First-principles data

1. Cs2CdSe2O6 [R-3m], (10-10) in-plane biaxial strain of +0.75%: LDA strain energy Es 0.375 meV atom⁻¹, ⟨σ∥⟩ (tension positive) 0.624 GPa